Computed values

Within r²SCAN+rVV10, P_1 on clean InP(110) (remark: not checked against measurements) is found to have an adsorption energy relative to the free atom (negative = bound) of -2.334 eV.